Simulation summary

aluminum nitride, complex of carbon incorporated on the nitrogen sublattice and lithium incorporated on the aluminum sublattice, charge -2, C3v symmetry, local vibrational mode: the only one, mostly of atoms other than the defect's C and Li, in a phonon gap
functional: DFT-r2SCAN
remark: its lab check passed, but had no case like this
Δω_harm (¹²C→¹³C at defect C): -0.6 1/cm

Ti3SiC2 (P63/mmc), Zr on Ti's site, the lowest of the inequivalent sites
functional: DFT-r2SCAN
Zr Bader charge: 1.71 e
μ(Zr): 0 μB
trace of the relaxation volume tensor: 6.6 Å³
minimum Zr-C distance: 2.22 Å
minimum Zr-Si distance: 2.76 Å

near-interface O interstitial in HfO2/Ge(001), 0.5 Å into the Ge from interface 1, the upper (001) face of Ge against HfO2, bonded to 2 Ge at charge +2, bonded to 1 Ge + 1 Hf at charge -2
functional: DFT-HSE06
remark: one site in one model
net spin magnetic moment in charge state +1: 1 μB
O–Ge bond length, the shortest bond of the O atom, in charge state +1: 1.747 Å
partial charge of the oxygen atom from intrinsic atomic orbitals, charge state +1: -0.79 e
maximum on-site spin moment from Hirshfeld partitioning, on Ge, charge state +1: 0.41 μB

gaseous HfCp, name: (cyclopentadienyl)hafnium
functional: binary-encounter-Bethe (BEB) theory on G0W0 levels//ωB97X-D3(BJ)
remark: not checked against measurements
⟨σ_ion v⟩ for Maxwellian electrons at kT_e = 2 eV: 3.9e-15 m³/s
⟨σ_ion v⟩ for Maxwellian electrons at kT_e = 3 eV: 1.6e-14 m³/s
⟨σ_ion v⟩ for Maxwellian electrons at kT_e = 5 eV: 5.6e-14 m³/s
⟨σ_ion v⟩ for Maxwellian electrons at kT_e = 10 eV: 1.9e-13 m³/s

Ni2Al3 (P-3m1), free-standing 0.46 nm diameter [2-1-10] nanowire, 5 atoms per repeat, as Al3Ni2
functional: DFT-r2SCAN
remark: this method missed its lab check on elements' work functions
WF: 4.05 eV

surface reaction Si3H8* → SiH3SiH2SiH2* + H* over CoSi(100) (Co/Si termination) at a Me-amd coverage of 3.2 per nm², 1.56 nm² cell, Me-amd: N,N'-dimethylacetamidinate
functional: harmonic transition-state theory on r2SCAN+rVV10//rev-vdW-DF2
remark: the same calculation in rev-vdW-DF2 missed its lab check on clean surfaces' barriers; the layer rearranges into a lower form than its reference; the layer has a lower arrangement that the search missed; the slab's lower magnetic state isn't used
log10 of the site-normalized backward rate constant in s⁻¹ at unit coverages, 300 °C: 5.4

SiH(CH3)2-OSiH3 (cluster model of a silylated oxide or low-k film) undergoing Si-O bond cleavage by HF in water, 3 extra explicit H2O, [etchant] = 1 M, associative pathway
functional: PBE0-D3(BJ)/SMD//B3LYP-D4
remark: this method missed its lab check
ΔG(separated reactants → reactant complex) at 25 °C: 26.1 kJ/mol
free energy of the adduct intermediate relative to the isolated reactants at 25 °C: 83.7 kJ/mol
relative Gibbs energy of TS2 at 25 °C (Si-O cleavage and 2 H transfers, separated reactants set to zero): 84.9 kJ/mol
relative Gibbs energy of the post-reaction complex (25 °C, separated reactants as zero): 21.9 kJ/mol

tantalum hemicarbide (P-3m1, No. 164), bound Cl–vacancy pair, with the vacancy on the Ta site,, Cl coordination: 3 Ta + 3 C
functional: PBEsol on rescaled r2SCAN geometries
remark: not checked against measurements; the lowest interstitial has a host atom off its site, which may take a high barrier to reach; in the undisturbed crystal it would dissolve less, bind to vacancies more strongly and perhaps move faster
ZPE-uncorrected E_bind(Cl_i–vacancy) with attraction taken as positive: 5.54 eV
Cl–vacancy binding energy (relative to interstitial Cl, positive for attraction, with r2SCAN ZPE correction): 5.55 eV

α-alumina (R-3c, No. 167), calcium incorporated on the aluminum sublattice, charge 0, spin 1/2, about C1 symmetry, nucleus: O with 4 Al at 1.87 to 2.15 Å and 1 O at 2.12 Å, 2.12 Å from the atom with the most spin
functional: r2SCAN on HSE06 geometries
electric quadrupole interaction constant eQV_zz/h of O-17: -6.73 MHz
atomic spin population (Voronoi partitioning): 0.411 electrons

amorphous Ga-Zn-O with Ga:Zn = 1:1, O atom (bonded to 1 Ga and 2 Zn; 2.43 Å from the defect) at interstitial H (charge -1; as H on metal; nearest metals Zn at 1.6 Å, Zn at 1.8 Å, Ga at 2.9 Å, Zn at 3.2 Å and Zn at 3.3 Å)
functional: DFT-r2SCAN
remark: such values missed their lab check; a learned potential made the glass; usually not the lowest form at this charge
C_Q(¹⁷O): 4.43 MHz
asymmetry parameter η of the electric field gradient tensor: 0.65

Ga-site-doped GaSb (F-43m) with 5.5×10²⁰ C atoms per cm³ (3.12% of that sublattice), without spin-orbit coupling, r2SCAN+rVV10 cell size and shape kept as before doping, periodically spaced neutral dopants
functional: LAK on r2SCAN geometries
remark: not checked against measurements
CBM-referenced L-valley energy of the dopant-free host: 0.126 eV
Δ-valley energy at 0.81 Γ–X relative to the CBM (undoped): 0.455 eV

borosilicate glass with an atomic ratio B:Si = 4:15 (modeled as Si30B8O72), one triplet O2 molecule, at one cell's bottleneck, in a ring of 6 Si, 2 B and 8 O atoms, centred 2.05 Å from the nearest atom of the undisturbed glass, closest contact O to O 2.43 Å
functional: r2SCAN on r2SCAN+rVV10 geometries
remark: not checked against measurements; the glass is a bond-switching model; the search can miss sites where the gas takes an electron or reacts
activation energy for permeation, from the gas phase to the top of the easiest path through the glass: 0.99 eV
diffusion activation energy E_D (maximum along the most favourable pathway through the glass, measured from the most stable site): 1.10 eV

gaseous Cr(C2H4)(CO)3, name: tricarbonyl(ethylene)chromium
functional: ωB97M-V//ωB97X-D3(BJ)
remark: not checked against measurements
electron affinity E(optimized neutral) − E(optimized anion): 1.49 eV

Ni-site Co at the commensurate NiAl(110)/TaN(0001) heterointerface, with TaN in the WC structure type and Ta-terminated, 1 solute per 1.51 nm², 13:20 surface unit cell match, twist angle 16.1°, TaN strain 1.5% and -0.6%
functional: DFT-r2SCAN
remark: this method missed its lab check; an idealized interface, with no sites tried inside the TaN; the host has moments that may be an artifact; its electronic state is unsure; the conductor would break within itself first
Rice-Wang change in cleavage work per impurity atom (negative when embrittling), impurity left on the NiAl side of the cleaved interface: 0.15 eV
change in work of separation per unit area, solute on the NiAl fracture surface: 0.02 J/m²

zinc-blende GaAs (F-43m), Si on Ga's site next to a vacancy of Ga, charge 0, spin 1, about C1 symmetry, nucleus: Ga with 4 As at 2.45 to 2.52 Å, 5.95 Å from the atom with the most spin
functional: DFT-HSE06
remark: the ground state is unsure
atomic spin population (Voronoi partitioning): 0.024 electrons
N_s↑ − N_s↓ in the atom's PAW sphere: 0.005 electrons
p contribution to the site's PAW-sphere spin magnetisation: 0.015 electrons
d-orbital spin population in the atom's PAW sphere: 0.002 electrons

bare TiN (100) substrate, surface Ti atom (bonded to 5 N, and to C of the adsorbate; 0.1 Å below the adsorbate-free surface's top heavy atom) beside intact adsorbed CH2, θ = 0.86 nm⁻²
functional: r2SCAN ΔSCF on r2SCAN+rVV10 geometries
remark: its lab check passed, but had no case like this
E_B(Ti 2p3/2) − E_B(substrate Ti 2p3/2): 0.18 eV
initial-state contribution to the Ti 2p3/2 core-level shift relative to the substrate peak: 0.11 eV
relaxation contribution to the Ti 2p3/2 chemical shift with respect to the substrate peak: 0.07 eV